Computed values

AlCuS2 (space group P-4m2), Te_S defect, 1 in 32 by DFT-HSE06 → substitution energy 1.42 eV
Cu3Ge(100) slab (space group I4/mmm), 3.7 Å film by r²SCAN+SOC (remark: doubtful: it includes the strain energy of another functional's geometry) → surface energy per unit area 1.28 J m⁻²
CoCaSi(100) slab (space group P4/nmm), 9.7 Å film by DFT-HSE06 → electronic DOS in a window of about ±0.2 eV centered on the Fermi energy 0.533 states/eV per atom
Mo2NbTaSe8 (space group Cm) by MACE-MPA-0 (machine-learned potential) (remark: doubtful: it includes the strain energy of another functional's geometry) → ΔE_f -0.73 eV atom⁻¹
In8Co(10-10) slab (space group P-62m), 13.5 Å film by HISS (remark: doubtful: it includes the strain energy of another functional's geometry) → surface energy per unit area 0.52 J m⁻²
In3GaAsSb3 (space group R3m), Cd substituting for In (next to 3 As and 1 Sb), 1 in 12 by DFT (LDA) → calculated E_gap (HOMO-LUMO) 0.000 eV
BeZn3S4 (space group P-43m) by DFT-HSE06 → calculated E_gap 3.94 eV
CaSr3Ba2 (space group Amm2) by DFT-HSE06 → transverse sound velocity v_t of the polycrystalline aggregate 1.385 km s⁻¹, elastic Debye temperature θ_D 118.3 K
RuIr3Si2 (space group Pmc21) by PET-MAD-S 1.6 (machine-learned potential) → ΔE_f -0.50 eV atom⁻¹
Ag5Pt6(100) slab (space group C2/m), 14.7 Å film by r²SCAN+SOC (remark: doubtful: it includes the strain energy of another functional's geometry) → surface energy per unit area 1.78 J m⁻²
Gd7O12 (space group R-3), S_O defect (3-fold site), 1 in 24 by N12 → net spin magnetic moment per cell 98 μ_B, maximum site-projected spin moment 6.741 μ_B
OsOCl2 (space group Immm), sheet, 3 layers by rVV10 → cleavage energy 0.38 J m⁻²
Nb3PS6 (space group P2_1/m) by GFN1-xTB (tight binding) → electronic DOS in a window of about ±0.4 eV centered on the Fermi energy 0.827 states/eV per atom
Rh5Ni (space group P4/mmm) by BEEF-vdW → electronic DOS in a window of about ±0.2 eV centered on the Fermi energy 1.514 states/eV per atom
YSc3Cu4 (space group P4/mmm), Zr substituting for Sc (site 3 of 3), 1 in 12 by r²SCAN+SOC → substitution energy 0.27 eV
La2Cu4GeSbP2 (space group I212121) by vdW-DF3-opt2 (remark: doubtful: it includes the strain energy of another functional's geometry) → formation energy referenced to the P-4m2 phases of La2Cu4GeSb3 and La2Cu4GeP3 1.354 meV per atom
TiZr2Hf2Se10 (space group P3m1), Ti_Hf× defect (site 1 of 2), 45-atom cell by sX-LDA → calculated widest gap in the density of states around E_F 0.494 eV, calculated E_gap (HOMO-LUMO) 0.494 eV
Zn3MgSe3Te (space group P3m1), Te_Se× defect (next to 1 Mg and 3 Zn), 32-atom cell by DFT-HSE06 → mean outward relaxation of the nearest neighbours around the defect 0.126 Å, maximum host-atom displacement 0.208 Å
Se4TeO (space group C2) by DFT-HSE06 (remark: doubtful) → strong-absorption onset (α = 10 μm⁻¹) 2.042 eV, optical constant n at 589 nm 4.616
Zn2HfY (space group P4/mmm), Cd_Zn defect, 1 in 16 by DFT-r2SCAN → substitution energy 0.41 eV
Mo3TaSe8 (space group Pm), sheet, 1 layer by r²SCAN-L → electronic DOS in a window of about ±0.2 eV centered on the Fermi energy 0.384 states/eV per atom
Ta3B2 (space group P4/mbm), Zn_Ta defect (6-fold site), 1 in 18 by DFT-PBEsol → electronic DOS in a window of about ±0.4 eV centered on the Fermi energy 0.327 states/eV per atom
Co4RuNb (space group F-43m), Ta_Nb defect, 1 in 4 by DFT-HSE06 → electronic DOS in a window of about ±0.4 eV centered on the Fermi energy 0.403 states/eV per atom, spin polarization around the Fermi energy -46.13 %, net spin magnetic moment per cell 35.26 μ_B, maximum site-projected spin moment 2.099 μ_B
Ga3Al3N2P4 (space group Pm), neutral Ga-on-Al antisite (site 2 of 3), 24-atom cell by DFT-r2SCAN (remark: doubtful: the result may have an error that comes from the set-up or the analysis) → mean outward relaxation of the nearest neighbours around the defect 0.070 Å
Cu6PdAg9 (space group Pm), close pair by SG4 → electronic DOS in a window of about ±0.4 eV centered on the Fermi energy 0.293 states/eV per atom
GaIn7As8 (space group I-4m2), Al_In defect (site 3 of 3), 1 in 14 by DFT-HSE06 (remark: doubtful: it includes the strain energy of another functional's geometry) → substitution energy -0.61 eV
In4NP2As(010) slab (space group Cm), 6.0 Å film by DFT-PBEsol → surface energy per unit area 0.67 J m⁻²
Ga5InTeSeS4 (space group Cm) by HSE06+D3(BJ) → calculated E_gap 2.06 eV
Mg4PdAu2 (space group R-3m), (0001) surface, 7.3 Å film by DFT-HSE06 (remark: doubtful) → electronic DOS in a window of about ±0.2 eV centered on the Fermi energy 0.353 states/eV per atom
Bi2GaTi3Zr3 (space group P-62m) by DFT-r2SCAN → ΔE_f -0.51 eV atom⁻¹
SrLiAs(010) slab (space group Pnma), 9.0 Å film by DFT-PBEsol → surface energy per unit area 0.76 J m⁻²
double perovskite MnCoY2O6(010) slab, 5.6 Å film by DFT-HSE06 → maximum site-projected spin moment 3.324 μ_B